{"compound": "hexagonal La₃WO₆Cl₃", "space_group": "#176", "method": "r²SCAN", "mean Bader basin volume V_Bader of La [Å³]": 17.8, "mean Bader basin volume V_Bader of W [Å³]": 9.1, "mean Bader basin volume V_Bader of O [Å³]": 12.1, "mean Bader basin volume V_Bader of Cl [Å³]": 25.0}
{"compound": "MoP", "space_group": "I41md", "method": "r²SCAN", "mean Bader basin volume V_Bader of Mo [Å³]": 13.6, "mean Bader basin volume V_Bader of P [Å³]": 15.3}
{"compound": "NaCuPO4", "space_group": "P212121", "method": "r²SCAN+U", "mean Bader basin volume V_Bader of Na [Å³]": 8.6, "mean Bader basin volume V_Bader of Cu [Å³]": 11.1, "mean Bader basin volume V_Bader of P [Å³]": 2.9, "mean Bader basin volume V_Bader of O [Å³]": 15.2}
{"compound": "orthorhombic Sr₅Al₂F₁₆", "space_group": "#68", "method": "r²SCAN", "mean Bader basin volume V_Bader of Sr [Å³]": 16.4, "mean Bader basin volume V_Bader of Al [Å³]": 3.0, "mean Bader basin volume V_Bader of F [Å³]": 14.4}